Calculated properties

compound & system & theory & remark & E(layer 4, under a dimer row) − E(layer 9) [eV] \\
\hline
clean Si(001)-2×1 with its outermost two layers replaced by Ge & neutral S atom on Si's site, surface supercell of 2.36 nm² & r2SCAN+rVV10 & this method missed its lab check; includes a rearrangement of the surface; may include the trapping of the dopant's carrier & -1.44 \\